Calculated properties

Formula	Space group	Case	experiment	Method	Elastic Debye temperature θD [K]
HgZn2S3	I-4m2	-	-	PBEsol	260.4
RhNiTi2	No. 123	-	-	PBEsol	355.8
CsCl-type LuAg	-	-	-	r2SCAN	219.1
TiTaRu2	No. 123	-	-	PBEsol	348.9
SnGeSi4	No. 119	-	-	LDA	447.5
wurtzite GaN	No. 186	ε_[0001] = -1%, uniaxial	unstrained GaN (wurtzite, P63mc): Debye temperature = 600 K	PBEsol	614.9
TiTaGe2	R-3m	-	-	PBE	310.3
TiAgIr2	No. 123	-	-	PBEsol	378.9
fergusonite LaNbO4	No. 15	P = 4 GPa	-	PBEsol	447.3
Mo3Ag	Pm-3m	-	-	PBEsol	404.8
ZrNbC	No. 160	-	-	PBEsol	334.5
MoRuRhAl	No. 99	-	-	PBEsol	497.6
Al2NP	No. 26	-	-	PET-OMat-S (machine-learned potential)	650.5